DFT results

Formula	Symmetry	Case	Functional	Density of states N(E) averaged over approximately E_F ± 0.2 eV [states/eV per atom]
La6In2N	Fm-3m, #225	-	HISS	0.433
Au5Ag4Ge	P4/mmm, #123	(101) surface, d_slab = 5.7 Å	PBEsol+D3(BJ)	0.275